First-principles data

Q: What does SevenNet-0+D3(BJ) (machine-learned potential) give for BST 50/50 (BaSrTi2O6) [R3m] (remark: doubtful: the cell and its end members may not have kept one structure)?
A: The ΔH_mix relative to BaTiO3 (R3m) and SrTiO3 (R3m) is 9.521 meV/atom.

Task: estimate the HSE06@PBE result for a sheet of Bi2Sb2Se3Te3 [Cm] (1 layer).
Answer: calculated energy band gap 1.35 eV